* hydroxyl-covered β-Ga2O3(010) surface bearing 5.8 terminal and 5.8 bridging OH groups nm⁻², reaction OH* + N2H4 → NHNH2* + H2O (surface group's replacement), 1.37 nm² cell: rev-vdW-DF2//r2SCAN+rVV10 (remark: not checked against measurements; the barrier may be largely the molecule's release from another site) activation barrier (from the adsorbed state) 1.08 eV, transition-state energy (relative to the separated reactants) -0.28 eV, reverse barrier (from the adsorbed products) 0.02 eV
* fluorinated monoclinic HfO2(-111) with a surface F density of 18.3 × 10¹⁴ cm⁻², surface F atom (bonded to Hf; 0.5 Å below the adsorbate-free surface's top heavy atom) beside intact adsorbed ClF3, coverage 0.76 per nm²: r2SCAN ΔSCF on r2SCAN+rVV10 geometries (remark: its lab check passed, but had no case like this; the surface is metastable, as it has a lower form; partly dissociated, with a bond stretched by over 18%; a bond of the surface opens) core-level F 1s binding energy (from the vacuum level of the adsorbate-free surface, calibrated to one measured line) 691.17 eV
* Rh [Fm-3m], solute W on the (111) surface, unreconstructed, with the B step (close-packed, with a triangular microfacet), on the vicinal (332) surface with terraces 12.3 Å wide, one W per 8.0 Å of step, with W in place of a top-layer Rh atom at the step's foot: LDA on rescaled PBEsol geometries magnetic moment of W 0.0 μB
* bare Si(100) in the buckled-dimer p(2×2) phase, reaction Sn(NMe2)4 → Sn(NMe2)3* + NMe2* (dissociative adsorption), 1.18 nm² cell: HSE06-D3(BJ)//r2SCAN+rVV10 (remark: its k-points omit Γ, so the gap may be too wide) theoretical gap of the thin slab with its surface states (before the step) 0.80 eV, highest occupied level of the slab (before the step, relative to vacuum) -5.50 eV, lowest unoccupied level of the slab (before the step, relative to vacuum) -4.70 eV, theoretical gap of the thin slab with its surface states (with the products adsorbed) 0.99 eV